We ran PBEsol on orthorhombic ordered In0.5Ga0.5Se (I222) (uniaxially strained by +1% along [010]) and found that its longest distance from Ga to its first shell of neighbours is 3.371 Å and its mean transverse strain is -0.214 %.
When orthorhombic ordered In0.8Ga0.2Sb (Imm2) (uniaxially strained by +1.2% along [001]) is calculated with r2SCAN, the longest distance from Ga to its first shell of neighbours is 2.721 Å and the mean transverse strain is -0.386 %.
We ran PBE on monoclinic AlGaInN3 (Cm) (uniaxially strained by +2% along [100]) and found that its longest distance from Ga to its first shell of neighbours is 2.037 Å and its mean transverse strain is -0.501 %.
When monoclinic ordered In0.5Ga1.5O3 (Cm) ((001)-plane biaxial strain: +1%) is calculated with PBE, the longest distance from Ga to its first shell of neighbours is 2.159 Å and the strain normal to the (001) plane is -0.598 %.
When orthorhombic As3BiGa3In (Amm2) (under an applied pressure of 3 GPa) is calculated with PBEsol, the longest distance from Ga to its first shell of neighbours is 2.654 Å and the change in volume is -4.604 %.
When Cu4In3GaO8 (P2/m) (+1% uniaxial strain along [100]) is calculated with PBEsol, the longest distance from Ga to its first shell of neighbours is 2.066 Å and the mean transverse strain is -0.259 %.
When monoclinic Al3Ga3NP5 (Cm) (uniaxially strained by +2% along [010]) is calculated with PBE, the longest distance from Ga to its first shell of neighbours is 2.425 Å and the mean transverse strain is -0.448 %.
When orthorhombic As3Ga4N (Cmmm) (under an applied pressure of 8 GPa) is calculated with PBE, the longest distance from Ga to its first shell of neighbours is 2.751 Å and the change in volume is -8.801 %.
When monoclinic ordered In0.5Ga2.5N2As (Cm) (uniaxially strained by +3% along [010]) is calculated with PBEsol, the longest distance from Ga to its first shell of neighbours is 2.106 Å and the mean transverse strain is -0.768 %.
When monoclinic As2GaIn2P (Cm) ((001)-plane biaxial strain: +2%) is calculated with PBEsol, the longest distance from Ga to its first shell of neighbours is 2.506 Å and the strain normal to the (001) plane is -1.679 %.
We ran PBEsol on monoclinic gallium oxide (uniaxially strained by +4.5% along [100]) and found that its longest distance from Ga to its first shell of neighbours is 2.094 Å and its mean transverse strain is -1.305 %.
We ran r2SCAN on orthorhombic GaIn2SeTe2 (Immm) (uniaxially strained by -3% along [010]) and found that its longest distance from Ga to its first shell of neighbours is 2.967 Å and its mean transverse strain is 0.705 %.
When gallium-I (under an applied pressure of 2 GPa) is calculated with PBE, the longest distance from Ga to its first shell of neighbours is 2.783 Å and the change in volume is -3.724 %.
We ran PBEsol on monoclinic Al5As7Ga2 (C2) ((100)-plane biaxial strain: +1.5%) and found that its longest distance from Ga to its first shell of neighbours is 2.486 Å and its strain normal to the (100) plane is -1.315 %.
We ran PBEsol on monoclinic ordered LiGaSe1.5S0.5 (Cm) ((001)-plane biaxial strain: -1%) and found that its longest distance from Ga to its first shell of neighbours is 2.554 Å and its strain normal to the (001) plane is 1.021 %.
We ran r2SCAN on orthorhombic strontium selenogallate (SrGa2Se4) (Cccm) ((010)-plane biaxial strain: +1.2%) and found that its longest distance from Ga to its first shell of neighbours is 2.453 Å and its strain normal to the (010) plane is -0.734 %.